Relaxed structures from a DFT study of Se on As's site at the As core of the 30° Shockley partial in GaAs (F-43m)

They can include metastable forms and reference structures, such as a clean host or a free molecule. Learned potentials proposed many of the starting structures, and made any amorphous part.

The defect in the dipole's cell (As287Ga288Se, net moment 1 μB), relaxed in r2SCAN:
576
Lattice="21.4436 -19.6645 0.9696 20.3312 19.6645 -0.8532 0 0 16.0337" pbc="T T T"
As 12.496 9.409 -0.364
Ga 28.726 10.235 -0.283
As 17.195 6.133 -0.187
As 24.153 6.124 -0.152
Ga 19.517 6.942 -0.153
Ga 26.46 6.94 -0.204
As 19.492 9.396 -0.164
As 26.43 9.393 -0.206
Ga 14.832 10.217 -0.235
Ga 21.81 10.21 -0.156
As 14.858 12.677 -0.206
Ga 17.257 3.68 -0.123
Ga 24.219 3.671 -0.1
As 21.815 12.667 -0.119
Ga 17.19 13.489 -0.13
Ga 24.127 13.486 -0.144
As 24.161 15.943 -0.066
Ga 15.151 0.407 0.047
As 17.255 15.944 -0.043
Ga 19.586 16.777 -0.015
As 12.877 -0.441 0.093
Ga 26.861 -2.857 0.234
Ga 12.959 -2.898 0.276
As 31.644 -3.584 0.393
Ga 10.714 -6.23 0.481
Ga 31.624 -6.066 0.493
As 10.703 -3.801 0.489
As 8.393 -6.992 0.605
Ga 6.134 -2.89 0.743
Ga 34.001 -2.807 0.862
As 6.287 -0.424 0.907
Ga 4.003 0.424 0.976
As 41.223 -0.424 1.104
Ga 38.934 0.413 1.163
As 4.233 2.879 1.207
As 34.163 -0.365 1.282
Ga 6.586 3.683 1.267
As 6.642 6.143 1.364
Ga 34.489 3.747 1.507
As 34.527 6.189 1.536
Ga 8.986 6.931 1.549
Ga 11.33 10.256 1.614
As 11.408 2.821 1.678
As 32.19 2.995 1.675
As 13.686 6.129 1.718
Ga 29.909 6.997 1.673
As 29.891 9.438 1.696
Ga 13.735 3.672 1.791
Ga 27.68 3.679 1.849
As 27.623 6.135 1.791
Ga 16.016 6.945 1.802
As 16.002 9.402 1.783
As 22.96 9.386 1.845
Ga 18.328 10.214 1.838
Ga 25.269 10.197 1.808
As 25.259 12.647 1.845
As 18.43 2.857 1.904
As 25.382 2.856 1.908
Ga 20.744 3.67 1.916
As 20.679 6.122 1.86
Ga 22.992 6.934 1.853
As 18.343 12.67 1.876
Ga 20.663 13.489 1.896
As 23.219 -0.42 2.042
As 30.043 -0.408 1.953
Ga 25.52 0.403 2.006
As 20.716 15.945 1.981
Ga 23.033 16.78 1.965
As 16.263 -0.416 2.09
Ga 11.687 0.407 2.051
Ga 18.565 0.408 2.053
As 18.732 -16.788 2.211
Ga 21.044 -15.957 2.178
As 21.043 -3.685 2.184
Ga 16.399 -2.867 2.205
Ga 23.355 -2.87 2.187
As 21.108 -13.502 2.252
Ga 16.498 -12.669 2.312
Ga 23.427 -12.683 2.262
As 16.503 -10.219 2.333
As 23.451 -10.227 2.288
Ga 18.811 -9.405 2.289
Ga 25.775 -9.413 2.331
As 18.79 -6.952 2.269
As 25.769 -6.957 2.303
Ga 14.152 -6.152 2.345
Ga 21.101 -6.138 2.253
As 14.104 -3.697 2.289
As 28.053 -3.678 2.281
Ga 30.373 -2.82 2.319
Ga 28.094 -6.134 2.375
Ga 32.17 0.654 2.377
As 30.451 -10.257 2.479
Ga 11.874 -9.432 2.459
As 11.857 -6.987 2.485
As 32.795 -6.932 2.533
Ga 9.533 -3.021 2.513
As 9.561 -0.616 2.524
Ga 7.229 -6.214 2.633
As 7.235 -3.774 2.705
Ga 35.137 -6.148 2.757
As 35.192 -3.691 2.844
Ga 37.548 -2.889 2.939
As 2.855 -0.419 2.969
Ga 0.564 0.42 3.027
Ga 7.445 0.449 2.96
As 37.79 -0.436 3.149
Ga 35.508 0.366 3.246
As 7.769 2.868 3.291
As 35.617 2.855 3.461
Ga 10.155 3.594 3.613
As 10.161 6.078 3.591
Ga 33.379 6.991 3.559
As 12.495 9.408 3.646
Ga 31.084 3.847 3.69
As 31.05 6.262 3.68
Ga 12.491 6.934 3.696
Ga 28.736 10.214 3.725
As 14.925 2.849 3.837
As 28.842 2.861 3.841
As 17.189 6.125 3.822
Ga 26.464 6.943 3.802
As 19.489 9.392 3.844
As 26.431 9.393 3.802
Ga 14.828 10.222 3.775
As 14.848 12.684 3.806
As 21.916 2.852 3.929
Ga 17.25 3.671 3.888
Ga 24.219 3.668 3.907
As 24.158 6.122 3.854
Ga 19.512 6.937 3.857
Ga 21.806 10.207 3.853
As 21.813 12.663 3.89
Ga 17.181 13.49 3.883
Ga 24.125 13.482 3.866
As 24.165 15.94 3.944
As 19.761 -0.418 4.049
Ga 22.057 0.401 4.034
Ga 28.914 0.38 3.977
As 17.236 15.945 3.976
Ga 19.564 16.778 3.998
As 26.628 -0.422 4.053
Ga 15.072 0.403 4.079
As 22.187 -16.782 4.175
Ga 17.578 -15.964 4.232
Ga 24.516 -15.953 4.187
As 17.574 -3.69 4.205
As 24.532 -3.692 4.215
Ga 19.876 -2.869 4.176
Ga 26.849 -2.866 4.249
As 12.754 -0.437 4.161
As 17.64 -13.505 4.298
As 24.586 -13.497 4.267
Ga 19.95 -12.683 4.264
Ga 26.918 -12.686 4.33
As 19.966 -10.227 4.29
As 26.952 -10.223 4.348
Ga 15.348 -9.411 4.348
Ga 22.282 -9.41 4.288
As 15.327 -6.962 4.332
As 22.267 -6.956 4.267
Ga 17.63 -6.141 4.273
Ga 24.587 -6.144 4.291
Ga 12.941 -2.886 4.294
As 13.048 -10.237 4.432
As 29.299 -6.932 4.405
As 31.66 -3.582 4.398
Ga 29.286 -9.405 4.456
Ga 10.689 -6.191 4.51
Ga 31.63 -6.065 4.498
As 10.665 -3.736 4.541
As 8.388 -7.007 4.615
Ga 6.146 -2.907 4.748
Ga 34.04 -2.844 4.854
As 6.298 -0.439 4.918
Ga 32.255 0.65 4.86
Ga 4.015 0.428 4.986
As 41.162 -0.421 5.127
Ga 38.871 0.415 5.201
As 4.232 2.883 5.217
As 34.378 -0.431 5.276
Ga 6.579 3.7 5.285
As 6.639 6.155 5.376
Ga 34.511 3.752 5.484
As 34.535 6.192 5.542
As 32.228 2.975 5.638
Ga 8.984 6.936 5.556
Ga 11.328 10.259 5.622
As 11.38 2.781 5.701
As 13.676 6.112 5.729
Ga 29.904 6.999 5.713
As 29.892 9.434 5.72
Ga 13.72 3.648 5.804
Ga 27.671 3.68 5.828
As 27.617 6.135 5.8
Ga 16.009 6.935 5.81
As 15.997 9.394 5.789
Ga 18.324 10.206 5.845
Ga 25.27 10.194 5.817
As 30.242 -0.351 5.947
As 18.44 2.857 5.909
As 25.375 2.854 5.917
Ga 20.75 3.67 5.923
As 20.682 6.122 5.866
Ga 22.995 6.933 5.858
As 22.96 9.385 5.852
As 25.257 12.643 5.856
As 18.34 12.663 5.881
Ga 20.659 13.484 5.902
Ga 18.603 0.408 6.034
Ga 25.483 0.401 6.042
As 20.708 15.94 5.982
Ga 23.02 16.779 5.965
As 16.315 -0.424 6.052
As 23.194 -0.424 6.066
As 18.716 -16.786 6.223
Ga 21.031 -15.955 6.19
As 21.04 -3.687 6.196
Ga 16.416 -2.876 6.203
Ga 23.351 -2.873 6.198
Ga 11.621 0.37 6.223
As 21.102 -13.499 6.262
Ga 16.504 -12.667 6.317
Ga 23.422 -12.676 6.271
As 16.505 -10.218 6.343
As 23.45 -10.22 6.296
Ga 18.813 -9.405 6.299
Ga 25.777 -9.406 6.341
As 18.789 -6.953 6.281
As 25.776 -6.947 6.311
Ga 14.167 -6.168 6.343
Ga 21.1 -6.139 6.264
As 14.126 -3.715 6.276
As 28.075 -3.658 6.286
Ga 30.402 -2.783 6.317
Ga 28.105 -6.12 6.381
As 30.45 -10.254 6.488
Ga 11.884 -9.466 6.451
As 11.881 -7.032 6.455
As 32.791 -6.93 6.544
Ga 7.228 -6.219 6.64
Ga 9.526 -3.022 6.624
As 7.225 -3.779 6.727
Ga 35.131 -6.146 6.776
As 35.175 -3.687 6.879
Ga 37.526 -2.876 6.96
As 2.828 -0.419 6.953
Ga 0.552 0.424 7.013
Ga 7.334 0.434 6.983
As 9.509 -0.621 7.233
As 37.707 -0.416 7.202
Ga 35.411 0.445 7.335
As 7.752 2.855 7.296
As 35.599 2.903 7.482
Ga 10.146 3.604 7.619
As 10.154 6.084 7.598
Ga 33.376 6.981 7.571
Ga 31.086 3.725 7.677
As 31.071 6.176 7.681
Ga 12.488 6.935 7.702
As 12.494 9.408 7.653
Ga 28.725 10.22 7.734
As 14.95 2.852 7.84
As 28.813 2.883 7.84
As 17.197 6.133 7.829
Ga 26.459 6.934 7.813
As 26.428 9.385 7.81
Ga 14.83 10.216 7.782
As 14.855 12.676 7.811
Ga 28.999 0.439 7.912
As 21.916 2.851 7.941
Ga 17.263 3.682 7.891
Ga 24.22 3.67 7.917
As 24.153 6.121 7.864
Ga 19.518 6.941 7.864
As 19.49 9.394 7.853
Ga 21.806 10.206 7.861
As 21.806 12.661 7.898
Ga 17.186 13.487 7.887
Ga 24.115 13.477 7.872
As 24.136 15.931 7.949
As 26.698 -0.41 8.031
As 17.246 15.943 7.974
Ga 19.574 16.777 8.005
As 12.97 -0.462 8.113
As 19.737 -0.417 8.07
Ga 15.215 0.413 8.051
Ga 22.035 0.399 8.055
As 22.183 -16.78 8.18
Ga 17.577 -15.957 8.249
Ga 24.509 -15.947 8.192
As 17.57 -3.69 8.219
As 24.54 -3.684 8.222
Ga 19.872 -2.868 8.188
As 17.638 -13.5 8.311
As 24.583 -13.493 8.274
Ga 19.949 -12.68 8.276
Ga 26.916 -12.684 8.342
As 19.968 -10.224 8.3
Ga 22.284 -9.407 8.298
As 15.322 -6.967 8.346
As 22.271 -6.952 8.276
Ga 17.626 -6.143 8.285
Ga 24.592 -6.139 8.299
Ga 12.99 -2.922 8.29
Ga 26.86 -2.858 8.251
As 26.949 -10.222 8.36
Ga 15.342 -9.418 8.359
As 29.295 -6.932 8.416
As 31.644 -3.583 8.411
As 13.037 -10.238 8.452
Ga 29.283 -9.405 8.465
Ga 10.733 -6.313 8.489
Ga 31.624 -6.064 8.51
As 10.761 -3.903 8.49
As 8.394 -7.011 8.618
Ga 6.099 -2.902 8.747
Ga 34.001 -2.805 8.879
As 6.133 -0.429 8.909
Ga 3.895 0.447 9
As 41.201 -0.424 9.131
Ga 38.919 0.414 9.186
As 4.216 2.889 9.226
As 34.167 -0.364 9.3
Ga 6.579 3.689 9.291
As 6.635 6.147 9.388
Ga 34.49 3.746 9.528
As 34.528 6.187 9.56
Ga 8.981 6.935 9.566
Ga 11.329 10.257 9.631
As 11.431 2.815 9.682
As 32.191 2.994 9.694
As 13.692 6.133 9.731
Ga 29.909 6.993 9.691
As 29.893 9.432 9.715
As 9.584 -0.623 9.77
Ga 13.749 3.677 9.803
As 27.622 6.133 9.809
Ga 16.02 6.948 9.818
As 16.003 9.404 9.799
Ga 25.273 10.201 9.823
As 18.438 2.858 9.919
As 25.382 2.855 9.926
Ga 20.749 3.672 9.932
Ga 27.68 3.677 9.867
As 20.683 6.125 9.876
Ga 22.995 6.937 9.869
As 22.964 9.389 9.861
Ga 18.328 10.214 9.855
As 18.341 12.67 9.893
As 25.266 12.653 9.856
Ga 20.66 13.487 9.913
As 30.044 -0.407 9.971
Ga 11.771 0.399 10.035
Ga 25.519 0.402 10.025
As 20.707 15.943 9.998
Ga 23.02 16.776 9.979
As 16.302 -0.419 10.1
As 23.218 -0.42 10.063
Ga 18.592 0.41 10.07
As 18.724 -16.787 10.23
Ga 21.035 -15.953 10.199
As 21.044 -3.685 10.204
Ga 16.419 -2.872 10.221
Ga 23.356 -2.87 10.206
As 21.103 -13.499 10.271
Ga 16.499 -12.67 10.332
Ga 23.422 -12.679 10.282
As 23.448 -10.223 10.307
Ga 18.812 -9.405 10.308
As 18.791 -6.953 10.29
As 25.767 -6.954 10.322
Ga 21.102 -6.138 10.272
As 14.13 -3.715 10.302
As 28.052 -3.677 10.299
Ga 30.373 -2.82 10.336
As 16.503 -10.22 10.354
Ga 25.773 -9.41 10.352
Ga 14.165 -6.167 10.36
Ga 28.093 -6.132 10.393
Ga 9.559 -3.012 10.412
Ga 32.172 0.654 10.395
As 30.449 -10.254 10.496
Ga 11.882 -9.454 10.482
As 11.874 -7.016 10.504
As 32.794 -6.932 10.55
Ga 7.238 -6.202 10.637
As 7.254 -3.757 10.693
Ga 35.136 -6.148 10.774
Ga 7.498 0.411 10.781
As 35.191 -3.691 10.862
Ga 37.546 -2.889 10.96
As 2.816 -0.423 11.001
Ga 0.537 0.423 11.059
As 37.789 -0.437 11.176
Ga 35.507 0.365 11.27
As 7.799 2.827 11.279
As 35.617 2.854 11.482
Ga 10.171 3.598 11.604
As 10.165 6.08 11.6
Ga 33.379 6.994 11.584
Ga 31.084 3.848 11.708
As 31.051 6.263 11.7
Ga 12.495 6.936 11.709
As 12.497 9.41 11.662
Ga 28.738 10.224 11.739
As 14.937 2.858 11.849
As 17.195 6.13 11.838
Ga 26.466 6.948 11.819
As 26.434 9.4 11.817
Ga 14.83 10.223 11.792
As 14.85 12.685 11.823
As 21.917 2.854 11.948
As 28.842 2.862 11.859
Ga 17.26 3.677 11.903
Ga 24.22 3.671 11.924
As 24.16 6.125 11.871
Ga 19.517 6.941 11.873
As 19.493 9.396 11.861
Ga 21.811 10.211 11.869
As 21.819 12.668 11.905
Ga 17.183 13.49 11.901
Ga 24.133 13.487 11.877
As 24.177 15.945 11.949
Ga 28.914 0.381 11.995
As 17.238 15.946 11.996
Ga 19.567 16.777 12.02
As 12.802 -0.449 12.109
As 19.76 -0.415 12.078
As 26.628 -0.421 12.072
Ga 15.103 0.413 12.067
Ga 22.057 0.403 12.057
As 22.181 -16.78 12.194
Ga 24.51 -15.949 12.206
As 17.576 -3.688 12.231
As 24.531 -3.69 12.234
Ga 19.878 -2.867 12.198
Ga 17.577 -15.963 12.253
As 17.639 -13.505 12.319
As 24.583 -13.494 12.288
Ga 19.949 -12.682 12.285
As 19.966 -10.226 12.31
Ga 22.281 -9.409 12.308
As 22.266 -6.955 12.287
Ga 17.631 -6.14 12.295
Ga 24.586 -6.143 12.311
Ga 12.959 -2.9 12.293
Ga 26.849 -2.865 12.268
Ga 26.916 -12.685 12.352
As 26.951 -10.223 12.368
Ga 15.349 -9.41 12.37
As 15.327 -6.961 12.358
As 29.299 -6.932 12.423
As 31.659 -3.583 12.416
As 13.047 -10.233 12.465
Ga 29.285 -9.405 12.474
Ga 10.688 -6.168 12.492
Ga 31.63 -6.065 12.516
As 10.664 -3.699 12.473
As 8.391 -6.992 12.624
Ga 6.158 -2.896 12.736
As 6.38 -0.432 12.835
Ga 34.04 -2.845 12.873
Ga 32.254 0.65 12.879
Ga 4.069 0.42 12.958
As 41.165 -0.423 13.164
Ga 38.873 0.414 13.231
As 4.248 2.875 13.222
As 34.376 -0.432 13.297
Ga 6.602 3.671 13.282
As 6.649 6.135 13.385
Ga 34.51 3.752 13.504
As 34.535 6.193 13.564
Ga 8.988 6.932 13.569
Ga 11.329 10.258 13.639
As 11.396 2.812 13.701
As 32.228 2.975 13.657
As 13.683 6.122 13.743
Ga 29.904 7.008 13.73
As 29.89 9.446 13.736
Ga 13.736 3.662 13.819
Ga 27.671 3.684 13.845
As 27.618 6.141 13.817
Ga 16.015 6.941 13.826
As 16.002 9.399 13.805
Ga 25.276 10.205 13.834
As 18.437 2.859 13.928
As 25.376 2.856 13.935
Ga 20.75 3.672 13.941
As 20.684 6.125 13.884
Ga 22.997 6.938 13.875
As 22.966 9.392 13.869
Ga 18.329 10.211 13.862
As 18.348 12.667 13.898
As 25.267 12.658 13.869
Ga 20.669 13.489 13.918
As 30.242 -0.351 13.964
As 20.727 15.945 13.998
Ga 23.046 16.782 13.978
As 16.285 -0.415 14.079
As 23.192 -0.422 14.088
Ga 11.702 0.411 14.108
Ga 18.582 0.409 14.058
Ga 25.483 0.403 14.061
As 18.718 -16.786 14.242
Ga 21.033 -15.956 14.21
As 21.039 -3.686 14.217
Ga 16.406 -2.867 14.222
Ga 23.351 -2.872 14.218
As 21.103 -13.5 14.281
Ga 16.504 -12.665 14.338
Ga 23.422 -12.677 14.292
As 23.451 -10.221 14.315
Ga 18.812 -9.403 14.319
As 18.788 -6.951 14.302
As 25.776 -6.947 14.329
Ga 21.099 -6.138 14.284
As 14.111 -3.701 14.3
As 28.075 -3.659 14.303
Ga 30.401 -2.784 14.335
As 16.504 -10.216 14.365
Ga 25.777 -9.405 14.359
Ga 14.157 -6.155 14.362
Ga 28.105 -6.12 14.399
As 30.452 -10.257 14.503
Ga 11.873 -9.428 14.471
As 11.857 -6.981 14.474
As 32.791 -6.931 14.561
Ga 9.534 -3.016 14.552
Ga 7.239 -6.198 14.654
As 7.232 -3.748 14.728
Ga 35.132 -6.146 14.794
As 35.177 -3.688 14.897
Se 9.602 -0.597 14.898
Ga 7.395 0.429 14.927
Ga 37.528 -2.878 14.978
As 2.902 -0.418 14.958
Ga 0.603 0.42 15.03
As 37.706 -0.418 15.224
As 7.782 2.843 15.304
Ga 35.411 0.444 15.354
As 35.601 2.902 15.5
Ga 10.162 3.603 15.638
As 10.159 6.083 15.612
Ga 33.372 6.994 15.585
Ga 31.085 3.728 15.693
As 31.07 6.181 15.696
Ga 12.492 6.936 15.72
Ga 28.999 0.441 15.928
As 14.94 2.853 15.861
As 28.813 2.885 15.856
As 26.699 -0.41 16.047
As 21.914 2.852 15.959
As 19.724 -0.415 16.09
Ga 22.026 0.4 16.074
As 22.198 -16.783 16.194
Ga 24.527 -15.958 16.205
As 17.558 -3.684 16.238
As 24.541 -3.684 16.239
Ga 19.864 -2.866 16.206
Ga 17.579 -15.958 16.267
As 17.639 -13.501 16.328
As 24.591 -13.501 16.289
Ga 19.95 -12.681 16.294
As 19.97 -10.225 16.317
Ga 22.285 -9.407 16.316
As 22.272 -6.953 16.293
Ga 17.618 -6.137 16.303
Ga 24.593 -6.138 16.316
Ga 26.924 -12.693 16.351
As 26.953 -10.229 16.373
Ga 15.338 -9.409 16.377
As 15.312 -6.957 16.365
As 29.296 -6.935 16.432
As 13.03 -10.221 16.464
Ga 29.285 -9.409 16.48
